DFT results

Calculations on Sr3Cu4Ge4 [Immm] with DFT-r2SCAN yield a shear modulus of 37 GPa and a Young's modulus of 93 GPa.
With DFT-r2SCAN, we obtain for Ca4Mg3H14 [P-62m] a bulk modulus of 50 GPa.
Calculations on perovskite RbVF3 with r²SCAN+U yield an energy of formation of -3.1 eV/atom.
With DFT-r2SCAN, we obtain for barium stannate [R-3] an energy of formation of -2.4 eV/atom.
With DFT-r2SCAN, we obtain for the NbSi(110) surface [Pnma] a work function of 4.1 eV.
Calculations on aluminum iodide [C2/m] with DFT-r2SCAN yield a shear modulus of 3 GPa and a Young's modulus of 6 GPa.
Calculations on ordered Mg0.75Cd0.25 [P6_3/mmc] with r²SCAN+rVV10 yield a density of 3.65 g/cm³, an energy above competing phases of -8 meV/atom, a cohesive energy of 1.77 eV/atom and a states at Fermi level of 0.28 per eV per atom.
Calculations on NiPdF6 [R-3] with r²SCAN+U yield an energy of formation of -1.8 eV/atom.
With DFT-r2SCAN, we obtain for Mn7Co [Im-3m] a net moment of 0.7 μB/atom.
Calculations on Cd4Te2SeS [I-42m] with DFT-r2SCAN yield a net moment of 0.0 μB/atom.
Calculations on Ba2(NO3)(OH)3 [P-62m] with rev-vdW-DF2 yield a net moment of 0.0 μB/atom.
Calculations on orthorhombic dimolybdenum carbide with r²SCAN+DMFT at 600 K with a fixed double counting yield a magnetic ions' share of the states at the poorer edge of the gap by DMFT, taken as 0 if there is no gap or a wide band sets it of 0.00 %.